{"compound": "Zr2VMo3 (01-12) surface", "space_group": "No. 166", "system": "a half layer of VMo termination above Zr", "method": "r2SCAN meta-GGA", "Δz of surface Mo (positive away from the slab center) [Å]": -0.17, "Δz of surface V (positive away from the slab center) [Å]": -0.22}
{"compound": "orthorhombic Sc2W3O12", "system": "substitutional F impurity at the O site, 8d: 0.17, 0.36, 0.2", "method": "r2SCAN with HSE06 band edges", "spectral width of the emission at T = 300 K (h⁺ capture, initial q = 0) [eV]": 0.84}
{"compound": "Lu4Hf3O12", "space_group": "No. 2", "system": "Lu self-interstitial, at the defect's most favorable μ limit", "method": "r2SCAN with HSE06 band edges", "remark": "further charges may be stable", "E_form (EF at midgap) [eV]": 1.40}
{"compound": "Sr3ScCrO6 (10-11) surface", "space_group": "No. 167", "system": "a half layer of Cr termination above O, from the bulk band edges", "method": "HSE06 hybrid DFT", "electron affinity [eV]": 0.0}
{"compound": "monoclinic CsHSO4 (010) surface", "system": "H termination above a half layer of O, O and CsS", "method": "r2SCAN meta-GGA", "occupied surface-state energy relative to the VBM [eV]": 0.18, "direction-averaged surface stress (tensile positive) [N/m]": 0.2}
{"compound": "Y5Ir2O12 (001) surface", "space_group": "No. 12", "system": "a half layer of Ir termination above 2 O", "method": "r2SCAN meta-GGA", "surface energy σ [J/m^2]": 1.1}
{"compound": "LTO La2CuO4", "expt.": "density = 7.03 g/cm³ (single crystal, annealed in N2)", "method": "r2SCAN meta-GGA", "energy above hull (E_hull) [meV atom⁻¹]": 25, "energy of cohesion [eV/atom]": 6.15, "D_calc [g/cm3]": 7.05}
{"compound": "ZnInAlTe3Se (001) surface", "space_group": "No. 1", "system": "a half layer of In termination above 2 Te, from the bulk band edges", "method": "HSE06 hybrid DFT", "electron affinity [eV]": 3.3}